Simulation summary

Formula  Case  Theory  Remark  Potential energy with respect to the substrate at rest and the projectile at infinite separation [eV]
reconstructed bare β-Si3N4(0001)  one impact of a neutral 5 eV O atom, incident along the normal, on a line that passes 1.78 Å from N 0.8 Å below the top and 0.46 Å from Si 1.9 Å below the top, slab at 0 K, at the moment of the greatest force on the projectile  r2SCAN+rVV10 on r2SCAN geometries  not checked against measurements; one trajectory, not a mean  3.39
Si(100)-(2×1) with H-saturated dimers (1 H on each dimer Si)  one impact of a neutral 25 eV H atom, incident along the normal, on a line that passes 1.92 Å from Si 1.2 Å below the top and 0.14 Å from Si 2.5 Å below the top, slab at 0 K, at the moment of the greatest force on the projectile  RPBE on r2SCAN geometries  not checked against measurements; the pseudopotentials make the closest collision's repulsion too low; one trajectory, not a mean  22.93
GaN(0001), with three Cl for every four top Ga atoms  one impact of a neutral 50 eV Ar atom, incident along the normal, on a line that passes 1.65 Å from Cl 1.8 Å above the top and 1.91 Å from Cl 1.8 Å above the top, slab at 0 K, at the moment of the greatest force on the projectile  PBEsol on r2SCAN geometries  not checked against measurements; one trajectory, not a mean  24.09
pristine tungsten (110) surface  one impact of a neutral 50 eV Ar atom, incident at 75° from the normal, on a line that passes 1.79 Å from W at the top and 1.24 Å from W at the top, slab at 0 K, at the moment of the greatest force on the projectile  r²SCAN  not checked against measurements; one trajectory, not a mean  3.08
Mo(110), with half a layer of O in threefold hollows (2×1)  one impact of a neutral 50 eV Ar atom, incident at 75° from the normal, on a line that passes 1.77 Å from O 1.1 Å above the top and 0.94 Å from O 1.1 Å above the top, slab at 0 K, at the moment of the greatest force on the projectile  r²SCAN  not checked against measurements; one trajectory, not a mean  4.99
restructured form of amorphous Al2O3 with F  one impact of a neutral 35 eV Ar atom, incident along the normal, aimed at a point 0.1 Å from the highest atom, which is F, on a line that passes 0.07 Å from F 1.3 Å above the top and 0.98 Å from Al at the top, slab at 0 K, at the moment of the greatest force on the projectile  r²SCAN  not checked against measurements; one trajectory, not a mean; a learned potential made the glass  13.88
hydroxylated monoclinic HfO2(-111), with 2.3 terminal OH, 2.3 bridging OH and 2.3 H2O per nm²  one impact of a neutral 50 eV Ar atom, incident along the normal, on a line that passes 1.16 Å from H 0.2 Å above the top and 1.18 Å from O 0.3 Å below the top, slab at 0 K, at the moment of the greatest force on the projectile  PBEsol on r2SCAN geometries  not checked against measurements; one trajectory, not a mean  26.48
bare TiN(100)  one impact of a neutral 25 eV Ar atom, incident along the normal, aimed at a point 0.1 Å from the highest atom, which is N, on a line that passes 0.10 Å from N at the top and 0.10 Å from Ti 2.2 Å below the top, slab at 0 K, at the moment of the greatest force on the projectile  RPBE on r2SCAN geometries  not checked against measurements; one trajectory, not a mean  10.40